Calculations on YTaN2O [P3_221, No. 154] with DFT (r2SCAN) yield a directionally averaged hole effective mass (harmonic mean) of 0.712 m_e.